CCSD(T)//ωB97X-D3(BJ) gives the gas-phase dissociative ionization e⁻ + CoCl2(C2H4) → CoCl(C2H4) + Cl⁺ + 2 e⁻ (remark: not checked against measurements) a thermochemical threshold energy at 0 K of 15.87 eV.

optB88-vdW//rev-vdW-DF2 predicts that an adlayer of atomic F on Al-terminated γ-TiAl(110) (1.37 nm² cell) (remark: not checked against measurements; the surface itself rearranges; lies above a mixture of thinner and denser layers in rev-vdW-DF2) has a mean formation energy per adsorbate (6.6 per nm², against F2(g)) of -4.49 eV, a mean formation energy per adsorbate (8.8 per nm², against F2(g)) of -4.47 eV, a mean formation energy per adsorbate (13.1 per nm², against F2(g)) of -4.52 eV, a mean formation energy per adsorbate (15.3 per nm², against F2(g)) of -4.52 eV and a mean formation energy per adsorbate (17.5 per nm², against F2(g)) of -4.53 eV.

r2SCAN+rVV10 predicts that Hf(OiPr)4 adsorbed on amorphous SiO2 with 4.1 F per nm² (coverage 0.69 per nm², intact) (remark: one small patch, and a learned potential made the glass; the surface is metastable, as it has a lower form) has a net Bader charge on the adsorbate of 0.03 e and a vacuum level shift on adsorption of -0.78 eV.

transition-state theory on r2SCAN+rVV10 predicts that (dimethylamino)dimethyl(octyl)silane adsorbed on pristine Ru(0001) (1.57 nm² supercell) (remark: crowded by its periodic images) has a Arrhenius activation energy of molecular desorption (250 °C) of 2.49 eV, a log10 of the prefactor of molecular desorption in s⁻¹ (250 °C) of 21.5, a log10 of the rate constant of molecular desorption in s⁻¹ (150 °C) of -8.2, a log10 of the rate constant of molecular desorption in s⁻¹ (250 °C) of -2.5, a log10 of the rate constant of molecular desorption in s⁻¹ (350 °C) of 1.4 and a log10 of the rate constant of molecular desorption in s⁻¹ (450 °C) of 4.1.

r2SCAN + Boltzmann transport gives orthorhombic V3B4 in Immm (remark: this method missed its lab check) a phonon-limited resistivity at 295 K (along a) of 8.55 μΩ cm, a phonon-limited resistivity at 295 K (along b) of 11.2 μΩ cm, a phonon-limited resistivity at 295 K (along c) of 10.6 μΩ cm and a phonon-limited resistivity at 295 K (averaged over directions) of 9.96 μΩ cm.

transition-state theory on rev-vdW-DF2//r2SCAN+rVV10 predicts that the reaction HfCp2Cl2 → HfC10H10Cl* + Cl* (HfCp2Cl2 = dichlorobis(cyclopentadienyl)hafnium) on a-HfO2 slab with 6.7 surface OH per nm² (1.19 nm² supercell, gas pressure 10 Pa) (remark: this method missed its lab check on sticking probabilities; one patch of a glass that a learned potential made; the saddle covers only part of the step; with estimated vibrations) has a log10 of the rate constant of the reaction from the adsorbed state in s⁻¹ (250 °C) of 1.1.

B3LYP-D4/C-PCM gives the transition state in the aqueous cleavage of the Si-C bond of SiF3-CH3 (a cluster model of a low-k organosilicate) by HF (no further explicit waters, etchant at 1 mol/L, direct path with no adduct; at this point: Si-F forms, Si-C breaks and H transfer) a Si-C distance (bond to the leaving group) of 1.943 Å, a magnitude of the imaginary frequency of 892 cm-1, a Si-F distance (forming bond) of 1.864 Å and an angle between the forming bond and the bond to the leaving group of 80 degrees.

rev-vdW-DF2 on r2SCAN+rVV10 geometries gives one CO2 molecule in organosilicate glass (SiCOH) with 25% of its bridges as Si-CH2-Si (Si32C16O48H32 model) (at one cell's bottleneck, in a ring of 8 Si, 2 C and 6 O atoms, centred 2.06 Å from the nearest atom of the undisturbed glass, closest contact C to H 2.25 Å) (remark: not checked against measurements; the glass is a bond-switching model) a barrier to permeation (highest point of the easiest path through the glass, relative to the free gas) of 0.69 eV and a barrier to diffusion (highest point of the easiest path through the glass, relative to the lowest site) of 1.12 eV.

LAK on r2SCAN geometries gives an O atom (bonded to 1 In, 1 Ga and 1 Zn; 3.45 Å from the defect) at interstitial H (charge +1; as a hydroxyl; nearest metals Zn at 2.4 Å, In at 2.5 Å, In at 2.7 Å, Ga at 3.0 Å and In at 3.0 Å) in amorphous mixed oxide of indium, gallium and zinc in the atomic proportions 3:1:2 (remark: such values missed their lab check; a learned potential made the glass) a quadrupole coupling C_Q of ¹⁷O of 4.72 MHz.

DD-PBE0 on HSE06 geometries gives the B_Ga-Va_Ga complex in wurtzite GaN in P6_3mc (charge -1, spin 1, about C1 symmetry, nucleus: B with 4 N at 1.60 to 1.66 Å, part of the defect, 1.6 Å from the atom with the most spin) an isotropic ¹¹B hyperfine coupling a of -10.9 MHz, an axial ¹¹B hyperfine coupling b (A∥ = a + 2b) of 1.38 MHz, a quadrupole coupling eQVzz/h of ¹¹B of -0.24 MHz and a net spin on the atom (in its Voronoi cell) of -0.011 electrons.

r2SCAN+rVV10 predicts that tetragonal (P42/nmc) ZrO2 doped with 9.38 at.% Ge (cation basis) (relaxed lattice parameters and positions (zero stress), one Zr29Ge3O64 SQS, no configurational averaging) has a mean Bader charge of Ge of 2.49 e, a mean Bader charge of Zr of 2.70 e and a mean Bader charge of O of -1.34 e.

HSE06+D3(BJ)//r2SCAN+rVV10 predicts that Mo4 cluster adsorbed on monolayer WS2 (before reaction with the surface) (remark: the same calculation in r2SCAN+rVV10 missed its lab check; the flat form isn't level) has an energy of the heaped or upright form less the flat-lying form of -0.19 eV.

transition-state theory on PBE0-D3(BJ) predicts that the gas-phase reaction SiH2Br2 + H2O → SiHBr2(OH) + H2 (remark: not checked against measurements; the barrier from the reactants' complex may be much higher) has a log10 of the rate per molecule in s⁻¹ under 100 Pa of the co-reactant (200 °C) of -11.3, a log10 of the rate per molecule in s⁻¹ under 100 Pa of the co-reactant (300 °C) of -8.8 and a log10 of the rate per molecule in s⁻¹ under 100 Pa of the co-reactant (400 °C) of -7.1.

transition-state theory on r2SCAN+rVV10 predicts that the reaction H2 → H* + H* on TiN(111) + 1 ML O (next-layer N sites) + 1/3 ML H (on O) (0.93 nm² supercell, gas pressure 10 Pa) (remark: this method missed its lab check on barriers; the product can fall back, so it assumes a further step that takes 1 s; with estimated vibrations) has a log10 of the net rate per site in s⁻¹, ignoring competing reactions (150 °C) of -29.0, a log10 of the net rate per site in s⁻¹, ignoring competing reactions (250 °C) of -23.0, a log10 of the net rate per site in s⁻¹, ignoring competing reactions (350 °C) of -20.8 and a log10 of the net rate per site in s⁻¹, ignoring competing reactions (450 °C) of -19.4.

ωB97M-V//ωB97X-D3(BJ) predicts that the gas-phase dissociative electron attachment e⁻ + ReMe → Re + CH3⁻ (remark: not checked against measurements) has a thermochemical threshold energy at 0 K of 1.99 eV.

transition-state theory on rev-vdW-DF2//r2SCAN+rVV10 predicts that the reaction MoO2Cl2 → MoO2Cl* + Cl* at a full inhibitor layer of butanal (bound by butanal → C4H7O* + H*; 3.8 per nm²), less one molecule per cell, on bare C54-TiSi2(001) (1.57 nm² cell, gas at 10 Pa) (remark: not checked against measurements; an unconfirmed saddle; the inhibitors move aside, over an unknown barrier; the slab has a lower form; with estimated vibrations) has a Arrhenius activation energy of the reaction from the adsorbed state (400 °C) of 0.83 eV, a log10 of the rate constant of the reaction from the adsorbed state in s⁻¹ (400 °C) of 7.0 and a log10 of the forward rate per site in s⁻¹, ignoring the reverse reaction (400 °C) of 4.2.

ωB97X-D3(BJ) predicts that the post-reaction complex for the gas-phase ligand metathesis IrCl(CO)3 + AlH3 → IrH(CO)3 + AlH2Cl (multiplicity = 1) has an entropy at 298 K and 1 bar relative to the separated reactants of -143.6 J/(mol K), a Ir-Al distance (additional bond between the two reactants) of 2.49 Å, a Ir-Al Mayer bond order (additional bond between the two reactants) of 0.44, a Ir-H distance (additional bond between the two reactants) of 1.74 Å, a Ir-H Mayer bond order (additional bond between the two reactants) of 0.35 and a total Hirshfeld charge on the first reactant's atoms of -0.13 e.

r2SCAN + spin-orbit coupling predicts that Li2Tl in Cmcm (r2SCAN structure, axes a < c < b) has a mean Fermi velocity of 8.91 ×10⁵ m/s.

ωB97M-V/SMD//B3LYP-D4 predicts that the fifth intermediate in the aqueous cleavage of the Si-N bond of Si(NHSiH3)3-NH2 (a cluster model of silicon nitride) by water (helped by H3PO4) (3 further explicit waters, etchant at 1 mol/L, associative path; at this point: adduct) has a Si-N Wiberg bond order (bond to the leaving group) of 0.42, an intrinsic atomic orbital charge on the central Si of 1.73 e, an intrinsic atomic orbital charge on the leaving N of -0.76 e and a Si-O Wiberg bond order (new bond) of 0.72.

DD-PBE0 on HSE06 geometries gives the Al_Si-C_i complex in 4H-SiC (4H polytype, charge 0, spin 1/2, on the quasi-cubic site of Si, about Cs symmetry, nucleus: C with 4 Si at 1.86 to 1.90 Å, 3.02 Å from the atom with the most spin, mean of 2 alike) an isotropic ¹³C hyperfine coupling a of 9.47 MHz, an axial ¹³C hyperfine coupling b (A∥ = a + 2b) of 1.91 MHz and a net spin on the atom (in its Voronoi cell) of 0.017 electrons.

scalar-relativistic MP2 predicts that a free pair of neutral oxygen and iodine atoms (lowest electronic state found, relative to the separated-atom limit) (remark: not checked against measurements) has an interaction energy (1.8 Å apart) of -2.188 eV.

LAK ΔSCF on r2SCAN geometries predicts that an O atom (neighbours Ga at 1.94 Å (which has 4 O), Zn at 2.07 Å (4 O), In at 2.08 Å (4 O), Zn at 2.18 Å (4 O)) in amorphous InGaZnO4 of low density (4.75 g/cm³) (defect-free, quenched sample 8) (remark: not checked against measurements; a learned potential made the glass) has a core-level O 1s binding-energy shift (relative to its element's mean in the defect-free film) of 0.48 eV.

optB88-vdW//rev-vdW-DF2 predicts that the formation of MoONCl2* and HCl* from MoONCl3* and H* on the (001) facet of β-Mo2N terminated by both molybdenum and nitrogen (remark: the same calculation in rev-vdW-DF2 missed its lab check; the saddle is mainly another motion than the bond's breaking) has an activation barrier from the separately adsorbed reactants of 2.16 eV.

r2SCAN-D4//ωB97X-D3(BJ) gives gaseous Ru(OH)3⁻ (singlet, anion of: trihydroxoruthenium) (remark: a ground state's spin is unsure) an electronic energy of the triplet relative to the singlet of 0.05 eV and an electronic energy of the quintet relative to the singlet of 0.34 eV.